Computed values

Q: What does PBEsol on HSE06 geometries give for the Ga-vacancy pair (Ga_Ge–V_Ge) in Ge (at the measured lattice, charge 0, spin 1/2, about Cs symmetry, nucleus: Ge with 4 Ge at 2.45 to 2.48 Å, 5.91 Å from the atom with the most spin, mean of 2 alike) (remark: sensitive to the k-mesh)?
A: The net spin on the atom (in its Voronoi cell) is 0.019 electrons.

Q: What does r2SCAN+rVV10 give for the etch step *AlCl + Cl2(g) → *AlCl-Cl + Cl (on 1 Al), where Cl is shared with Al (Cl2 splitting its Cl-Cl bond; once the site has reacted with 1 Cl2) on bare AlN(10-10) (0.93 nm² cell) (remark: the saddle covers only a later part of the step; charges from the smooth valence density)?
A: The Bader charge of the reacting Al atom at the transition state is 2.41 e and the Bader charge of the reacting N atom at the transition state is -2.32 e.

Task: estimate the rev-vdW-DF2 result for Ti(CH₃)Cl₃(ads) → TiCl₃(ads) + CH₃(ads) on C49-TiSi₂(021) (Si termination, a < c < b) (remark: this method missed its lab check; an adsorbed state has a lower form, perhaps behind a barrier; DFT didn't follow the whole path).
Answer: activation barrier from the adsorbed reactant 0.43 eV

Q: What does rev-vdW-DF2 give for the reaction MoCp(CO)2(NO)* + O* → Mo(cyclo[CCHCHCHCH])(CO)2(NO)* + OH* on Mo(110) precovered with 4.6 O per nm² (1.75 nm² cell) (remark: this method missed its lab check on clean surfaces' barriers; the barrier may be too high, as the path starts above the reactants' lowest state)?
A: The activation barrier from the separately adsorbed reactants is 2.94 eV.

Q: What does hybrid DFT (HSE06) give for a substitutional Ga impurity at the C site (Ga_C) in 4H-SiC (4H phase, C h-site, charge state 0, spin magnetic moment 1 μ_B) (remark: rough, as its electronic state depends on the k-points)?
A: The distance from Ga to Si (the nearest Si) is 2.15 Å, the stretching force constant between Ga and Si (the nearest Si) is 16.7 eV/Å², the distance from Ga to Si (the 2nd nearest Si) is 2.16 Å, the stretching force constant between Ga and Si (the 2nd nearest Si) is 14.1 eV/Å², the distance from Ga to Si (the 3rd to 4th nearest Si) is 2.17 Å and the stretching force constant between Ga and Si (the 3rd to 4th nearest Si) is 13.1 eV/Å².

Q: What does HSE06 ΔSCF on r2SCAN+rVV10 geometries give for a surface N atom (bonded to H and Si, and to W of the adsorbate; level with the adsorbate-free surface's top heavy atom) beside intact adsorbed WF6 on β-Si₃N₄(101̄0) slab terminated by 4.5 NH₂ and 4.5 NH per square nanometer of surface (surface concentration Γ = 0.76 nm⁻²) (remark: its lab check passed, but had no case like this; a bond of the surface opens)?
A: The core-level N 1s binding energy (from the vacuum level of the adsorbate-free surface, calibrated to one measured line) is 402.10 eV and the core-level N 1s binding-energy shift (relative to the substrate's own line) is 0.69 eV.

Task: estimate the DFT (r2SCAN) result for a free-standing 0.81 nm diameter [100] nanowire of Ni2Si (Pnma) (24 atoms per repeat, as Ni16Si8, 300 K, current along the wire) (remark: not checked against measurements; partly reconstructed from the ideal cut; very sensitive to the Fermi level).
Answer: ballistic conductance 2.33 G₀, ballistic conductance per cross-sectional area 0.349 ×10¹⁵ S/m², ratio to the bulk's ballistic conductance per area 0.513 and ratio to the bulk's conductivity (at the same constant relaxation time) 0.320

Q: What does rev-vdW-DF2 give for the band of the symmetric Si-O stretch of O bonded to Ga and Si (mixed with the bend of OH bonded to Ga and In; Ga-O stretch of O bonded to Ga and Si; one mode per cell) at the reacting site after the step O-H* + O-SiH3* → (O)2SiH2* + H2 (earlier: SiH3(NiPr2) binds at O-H and loses NiPr2 as HNiPr2) on amorphous InGaZnO₄ slab bearing 6.9 OH per square nanometer of surface (slab model with a cell area of 1.2 nm²) (remark: not checked against measurements; one small patch, and a learned potential made the glass; the product may have lower forms)?
A: The infrared intensity (per cell, field normal to the surface) is 94 km/mol.

Q: What does LAK ΔSCF on r2SCAN geometries give for an O atom (bonded to 3 Al at 1.73 to 1.82 Å; 2.7 Å from the defect's centre; 3.8 Å into the amorphous Al2O3 from the electrode's outer plane) at interstitial O (1.9 Å into the amorphous Al2O3 from the electrode's outer plane) in a stack of amorphous Al₂O₃ capacitor with TiN(001) electrodes (remark: atoms' shifts narrowly missed their lab check; one small model of the interface; the stack has a lower, rebuilt form; includes a wider rearrangement of the stack; the shift's zero is unsure by a few tenths of an eV)?
A: The core-level O 1s binding-energy shift (relative to the mean line 3 to 5.5 Å from the metal in the amorphous Al2O3 without the defect) is -0.17 eV.

Task: estimate the r2SCAN+rVV10 result for non-polar orthorhombic (Pbcn) Hf0.5Zr0.5O2 with Ba on 3.12% of the cation sites and W on 3.12% of the cation sites (stress-free, one quasi-random Hf15Zr15BaWO64 cell).
Answer: volume per cation site 36.49 Å³

Q: What does r2SCAN+rVV10//rev-vdW-DF2 give for SiF₃CH₃* on Si-terminated HfSi(210) (cell axes b < c < a) (remark: the same calculation in rev-vdW-DF2 missed its lab check on binding energies)?
A: The harmonic free energy of adsorption at 10 Pa (200 °C) is 0.51 eV, the harmonic free energy of adsorption at 10 Pa (300 °C) is 0.74 eV and the harmonic free energy of adsorption at 10 Pa (400 °C) is 0.97 eV.

Q: What does hybrid DFT (HSE06) give for Sn on In's site in InAl3As4 (P-43m) (an ordered alloy) (remark: a charge may not be stable; this method missed its lab check)?
A: The lowest stable charge is -1 e.

Q: What does rev-vdW-DF2 give for adsorbed CH₃ on the Si-terminated (101̄2) surface of NbSi₂ at a preadsorbed Si coverage of 9.8 atoms nm⁻² (periodic surface cell of 1.53 square nanometres)?
A: The shortest bond from adsorbate C to surface Si is 1.89 Å and the C-H bond length within the adsorbate is 1.10 Å.

Q: What does RPBE on rescaled r2SCAN geometries give for a pair of carbon and oxygen interstitials in Ru-Al compound RuAl (Pm3̄m) (CsCl prototype, 108-site cell, d = 3.07 Å, non-overlapping host neighbour shells, C neighbours: 2 Al + 4 Ru, O neighbours: 2 Al + 2 Ru) (remark: not checked against measurements)?
A: The binding energy (positive if they attract) is -0.249 eV.

Task: estimate the harmonic transition-state theory on rev-vdW-DF2 result for the reaction Rh(C2H4)2(Cp)* → Rh(C2H4)(Cp)* + C2H4* on Rh(111) precovered with 12.7 H per nm² (periodic surface cell of 1.57 square nanometres) (remark: this method missed its lab check on clean surfaces' barriers; only an estimate, as no saddle converged; may be too fast, as any rise to the separated fragments isn't counted).
Answer: log10 of the forward rate constant in s⁻¹ (200 °C) 2.0, log10 of the forward rate constant in s⁻¹ (300 °C) 4.3 and log10 of the forward rate constant in s⁻¹ (400 °C) 5.9

Q: What does ωB97M-V//ωB97X-D3(BJ) give for gaseous Ni(CH3N(CH3)NH)Cl (remark: a ground state's spin is unsure)?
A: The ground-state spin multiplicity is 3.